| Crystal | Space group | Theory | G [GPa] | Young's modulus E [GPa] |
|---|---|---|---|---|
| orthorhombic CsPrMnTe3 | Cmcm | r2SCAN+rVV10 | 12 | 31 |